DFT results

With HSE06 on r2SCAN geometries, we obtain for an O atom (of a hydroxyl; neighbours Ga at 1.96 Å (which has 3 O), Ga at 2.17 Å (5 O), In at 2.22 Å (5 O); H at 1.002 Å; 1.0 Å from the defect) at an O vacancy holding two H (charge +2; as one H on metal and a hydroxyl; the missing O was bonded to 1 Ga and 2 Zn; nearest metals Ga at 1.8 Å, Zn at 2.5 Å, Zn at 2.8 Å, In at 3.1 Å and Ga at 3.7 Å) in amorphous InGaZnO4 of low density (4.75 g/cm³) (remark: such values missed their lab check; a learned potential made the glass) a ¹⁷O C_Q of -3.84 MHz and an asymmetry η<sub>Q</sub> of the quadrupole coupling tensor of 0.26.